Calculated properties

ZrSnS4 [Pmn21], sheet, 2 layers by r2SCAN+rVV10 => cleavage energy E_cl 0.28 J/m2
In₃SeF₇ [P3m1], nanosheet, 1L by rVV10 => cleavage energy E_cl 0.12 J/m2
WMo₂S₆ [Cm], nanosheet, 1L by rVV10 => cleavage energy E_cl 0.45 J/m2
La₂SeF₂Cl₂ [R3̄m], nanosheet, 1L by HSE06+D3 => cleavage energy E_cl 0.17 J/m2
ordered Sn₀.₅Ge₀.₅Se₂ [C2/c], nanosheet, 2L by HSE06+D3 => cleavage energy E_cl 0.23 J/m2
InGa₃TeSe₃ [Cm], nanosheet, 2L by r2SCAN+D4 => cleavage energy E_cl 0.21 J/m2
PoSbBr [P3m1], nanosheet, 3L by PET-MAD-S 1.6+D3(BJ) (machine-learned potential) => cleavage energy E_cl 0.49 J/m2
CaS2C2O6F6 [R-3], sheet, 1 layer by SevenNet-0+D3(BJ) (machine-learned potential) => cleavage energy E_cl 0.14 J/m2
Hf₂TaS₅Te [Cm], nanosheet, 1L by rVV10 => cleavage energy E_cl 0.38 J/m2
KOsOBr₄ [C2/m], nanosheet, 2L by vdW-DF-cx (remark: doubtful) => cleavage energy E_cl 0.35 J/m2
InGeS₃ [C2/m], nanosheet, 1L by r2SCAN+D3(BJ) => cleavage energy E_cl 0.29 J/m2
Hf2TaS3Se3 [R3], sheet, 1 layer by rVV10 => cleavage energy E_cl 0.42 J/m2
ZrTiSe₂Te₂ [Pm], nanosheet, 1L by rVV10 => cleavage energy E_cl 0.41 J/m2
Sc₂Sb₂Se₃Te₃ [Cm], nanosheet, 3L by r2SCAN+D3(BJ) => cleavage energy E_cl 0.46 J/m2
SnGeIn₄Te₈ [C2/m], nanosheet, 2L by rVV10 => cleavage energy E_cl 0.29 J/m2
LiC₁₂ [P6/mmm], nanosheet, 3L by r2SCAN+D3(BJ) => cleavage energy E_cl 0.40 J/m2
HfSnSSe3 [Pm], sheet, 2 layers by rVV10 => cleavage energy E_cl 0.37 J/m2
HfZrSnS₆ [R3], nanosheet, 2L by r2SCAN+D3(BJ)+SOC => cleavage energy E_cl 0.32 J/m2
InSb₅Se₄Te₅ [Cm], nanosheet, 1L by MACE-MPA-0+D3(BJ) (machine-learned potential) => cleavage energy E_cl 0.42 J/m2
TiSn₃S₇Se [Pm], nanosheet, 2L by HSE06+D3 => cleavage energy E_cl 0.24 J/m2
WMoS4 [Cm], sheet, 1 layer by HSE06+D3 => cleavage energy E_cl 0.35 J/m2
NbF₄ [I4/mmm], nanosheet, 2L by optPBE-vdW => cleavage energy E_cl 0.45 J/m2
Sn₂GeS₂Se₄ [C2/m], nanosheet, 1L by HSE06+D3 => cleavage energy E_cl 0.22 J/m2
LiTlCl₄ [C2/m], nanosheet, 1L by r2SCAN+D4 => cleavage energy E_cl 0.14 J/m2